| Compound | Theory | Remark | Activation barrier from the adsorbed reactant [eV] |
|---|---|---|---|
| ring cleavage of surface-bound cyclo[CCCH(O)CHCH] to give the open-chain species CCHCHCH(C)O* on Ru(10-11) | rev-vdW-DF2 | this method missed its lab check; the saddle has no imaginary mode on a rigid slab; DFT didn't follow the whole path | 0.38 |